Formula  System  Theory  Remark  E$_{ads}$ for reactive adsorption from the gas phase (negative if exothermic) [eV]
O$_{3}$/α-cristobalite SiO$_{2}$(101) with 4.9 Cl nm⁻²  coverage 0.61 per nm², reacted: O3Cl (with Cl from the surface, on Si)  ωB97M-V//r²SCAN+rVV10  not checked against measurements; other products may be lower  -0.47
O3 adsorbed on bare Ge(111), with adatoms and rest atoms (2×2)  coverage 0.60 per nm², reacted: split into O2 (on Ge) and O (on Ge), 1 O-O bond opened  RPBE-D3//r²SCAN+rVV10  the same calculation in r2SCAN+rVV10 missed its lab check; other products may be lower  -5.50
WCl$_{5}$/r-TiO$_{2}$(110) (clean)  coverage 0.87 per nm², reacted: split into WCl3 (on O and Ti) and 2 × Cl (on Ti), 2 W-Cl bonds opened  r²SCAN+rVV10  not checked against measurements; depends on the slab's thickness; other products may be lower  -3.26
WF$_{6}$ adsorbate on a hydroxylated monoclinic ZrO$_{2}$(001) surface with a bridging OH coverage of 7.5 per nm²  coverage 0.93 per nm², reacted: split into WOF5 (with O from the surface, on Zr) and F (on Zr), 1 W-F bond opened  rev-vdW-DF2//r²SCAN+rVV10  not checked against measurements; other products may be lower  -1.69
Si$_{2}$Cl$_{6}$ adsorbed on the clean Ti(0001) surface  coverage 0.84 per nm², reacted: split into Si2 (on Ti) and 6 × Cl (on Ti), 6 Si-Cl bonds opened  r²SCAN+rVV10  this method missed its lab check; the slab's magnetism is unchecked; the slab's magnetism is probably much exaggerated; other products may be lower  -13.72
SiH2I2 adsorbed on bare In0.5Ga0.5As(110)  coverage 0.69 per nm², reacted: split into SiH2I (on As) and I (on In), 1 I-Si bond opened  HSE06-D3//r²SCAN+rVV10  the same calculation in r2SCAN+rVV10 missed its lab check; the alloy is an ordered stand-in; other products may be lower  -2.23
MoCl$_{5}$/r-SnO$_{2}$(110) (clean)  coverage 0.78 per nm², reacted: split into MoCl3 (on O and Sn) and 2 × Cl (on Sn), 2 Mo-Cl bonds opened  HSE06-D3//r²SCAN+rVV10  not checked against measurements; depends on the slab's thickness; other products may be lower  -3.99
H2O2 adsorbed on bare Ta(110)  coverage 0.81 per nm², reacted: split into 2 × OH (on Ta), 1 O-O bond opened  vdW-DF2  the same calculation in r2SCAN+rVV10 missed its lab check  -7.26
HBr adsorbed on the clean Nb(110) surface  coverage 0.81 per nm², reacted: split into Br (on Nb) and H (on Nb), 1 Br-H bond opened  vdW-DF2  the same calculation in r2SCAN+rVV10 missed its lab check; other products may be lower  -3.26
SiMe4 adsorbed on bare bixbyite In2O3(111)  coverage 0.56 per nm², reacted: split into SiC3H9 (on O) and CH3 (on O), 1 Si-C bond opened  RPBE-D3//r²SCAN+rVV10  not checked against measurements; electrons probably enter the slab's conduction band, so it's sensitive to the cell and method; other products may be lower  -0.77
pyridine adsorbed on GaN(0001), with H on three in four of the top Ga atoms  coverage 0.95 per nm², reacted: C5H7N (with H2 from the surface, on Ga)  RPBE-D3//r²SCAN+rVV10  not checked against measurements; the slab has an unscreened polarization field; other products may be lower  -1.43
ZrCl$_{4}$ on the bare Si(111) (2×2) adatom–rest-atom surface  coverage 0.65 per nm², reacted: split into ZrCl3 (on Si) and Cl (on Si), 1 Zr-Cl bond opened  ωB97M-V//r²SCAN+rVV10  the same calculation in r2SCAN+rVV10 missed its lab check; other products may be lower  -1.95